Computed values

## rock-salt MnN (No. 225), double counting: following, kelvin: 600
r2SCAN+DMFT at 600 K, paramagnetic results
paramagnet's gap by DMFT: 0.0 eV
paramagnet's largest lasting local moment along one axis by DMFT: 3.13 μB
largest instantaneous local moment along one axis by DMFT: 3.41 μB

## Fe1 Nb1 Sn1 (No. 216), double counting: fixed, kelvin: 600
r2SCAN+DMFT at 600 K with a fixed double counting, paramagnetic results
paramagnet's gap by DMFT: 0.0 eV
paramagnet's largest lasting local moment along one axis by DMFT: 1.00 μB
largest instantaneous local moment along one axis by DMFT: 1.90 μB